Computed values

DFT-r2SCAN gives monoclinic Ga<sub>11</sub>LaSr<sub>2</sub>O<sub>20</sub> (space group No. 8) an E<sub>f</sub> of -2.37 eV atom⁻¹.
r2SCAN+rVV10 predicts that K2ZrI6 (space group R-3) has a first-neighbor distance r(Zr–I) of 2.87 Å and a first-neighbor distance r(K–I) of 3.50 Å.
r2SCAN+rVV10 predicts that tetragonal BeLi<sub>2</sub>SiTe<sub>4</sub> (space group No. 82) has an energy separation between the two highest valence bands of 0.20 eV.
DFT-r2SCAN predicts that monoclinic calcium triphosphide (CaP<sub>3</sub>) (space group No. 12) has a P 3p electron count per atom (filled states) of 3.8 and a centre of gravity of the occupied P 3p states with respect to the top of the valence band of -3.63 eV.
r2SCAN+rVV10 gives rock-salt barium telluride (space group No. 225) an average Bader volume of Ba of 29.8 Å3 and an average Bader volume of Te of 56.5 Å3.
DFT-r2SCAN predicts that monoclinic Fe<sub>4</sub>Sb<sub>3</sub> (space group No. 12) has a calculated E<sub>gap</sub> of 0.00 eV.
r2SCAN+rVV10 predicts that ZnCN3H6I3 (space group P1) has a distance to the convex hull of 18 meV per atom, an energy of cohesion of 3.45 eV atom⁻¹, a crystal density of 3.38 g cm⁻³ and a ΔH<sub>f</sub> (incl. SOC) of -0.435 eV atom⁻¹.
DFT-r2SCAN predicts that orthorhombic AlCo<sub>5</sub>Y<sub>12</sub> (space group No. 71) has a modulus of rigidity of 31.4 GPa, a tensile modulus of 79.3 GPa, a lateral contraction ratio ν of 0.26, a crystal density of 5.19 g cm⁻³, a bulk modulus of 55.4 GPa and a universal anisotropy index A^U of 0.06.
DFT-r2SCAN predicts that monoclinic InAgAs<sub>2</sub>O<sub>7</sub> (space group No. 15) has an E<sub>f</sub> of -1.34 eV atom⁻¹.
r2SCAN+rVV10 predicts that rhombohedral Cd<sub>2</sub>TeSe (space group No. 160) has a basal-plane hole effective mass of 0.40 m0 and a c-axis hole effective mass of 2.3 m0.
r2SCAN+rVV10 gives tetragonal MgCaCs<sub>2</sub>P<sub>2</sub> (space group No. 115) a magnitude of e²qQ/h at the Ca site of 1.94 MHz, a frequency of the uppermost Ca NQR line of 0.415 MHz, a main component V<sub>zz</sub> of the EFG tensor at Mg of 1.12 ×10²¹ V/m², a Mg quadrupolar asymmetry parameter η<sub>Q</sub> of 0.00, a magnitude of e²qQ/h at the Mg site of 5.38 MHz and a frequency of the uppermost Mg NQR line of 1.61 MHz.
DFT-r2SCAN gives hexagonal AlZn<sub>2</sub>Mg<sub>3</sub>Y<sub>3</sub> (space group No. 189) a C11 of 86.4 GPa, a C12 of 30.7 GPa, a C13 of 53.6 GPa, a C33 of 78.5 GPa and a C44 of 54.3 GPa.
r2SCAN+U+rVV10 predicts that monoclinic FeMnCl<sub>4</sub> (space group No. 12) has an E<sub>f</sub> of -1.42 eV atom⁻¹.
r2SCAN+SOC gives rhombohedral Bi<sub>3</sub>Ag<sub>3</sub>GeS<sub>8</sub> (space group No. 166) a valence-band spin splitting Δ<sub>v</sub> of 0.00 meV, a valence-band spin-splitting strength α<sub>v</sub> of 0.00 eV Å, a CB spin splitting of 0.00 meV and a spin-splitting coefficient α for conduction electrons of 0.00 eV Å.
r2SCAN+rVV10 gives monoclinic Sr<sub>2</sub>GeSe<sub>4</sub> (space group No. 11) a distance to the convex hull of 13 meV per atom, an energy of cohesion of 4.18 eV atom⁻¹ and a crystal density of 4.76 g cm⁻³. Measurements on Sr2GeSe4 (orthorhombic) find a density of 4.66 g/cm³ (X-ray density from lattice parameters).
DFT-r2SCAN gives orthorhombic Sc<sub>4</sub>YSe<sub>5</sub> (space group No. 71) a D(E<sub>F</sub>) of 0.59 per eV per atom.